Simulation summary

Formula & Space group & System & Functional & Average volume per atom [Å3/atom] \\
\hline
SnCaP2O8 & C2/m, monoclinic & - & GGA-PBEsol & 13 \\
Sr2Ca2SbBiO & I4mm, tetragonal & +2% axial strain in the [001] direction & MS-PBEl & 30 \\